Calculated properties

crystal & symmetry & case & theory & result \\
\hline
PdNiGe (palladium nickel germanide) & P4/nmm & - & r2SCAN+rVV10 & density of states within about 0.2 eV of the Fermi energy 0.159 states/eV per atom \\
Cs$_2$ZnF$_5$ (cesium zinc fluoride) & P4/mmm & (001) plane strained biaxially by -1% & MS-PBEl & atomic volume 22.9 Å3/atom \\
Lu$_3$HfPd$_4$ intermetallic & Cm & - & r2SCAN+SOC & density of states within about 0.4 eV of the Fermi energy 0.545 states/eV per atom \\
Zn2CdHgS3Se & Amm2 & +0.75% biaxial strain in the (100) plane & ωB97X & calculated smallest valence-to-conduction band gap at the same k-point 5.960 eV; strain-induced change in total energy 0.549 meV atom⁻¹; mean in-plane normal stress in the tension-positive convention 0.891 GPa \\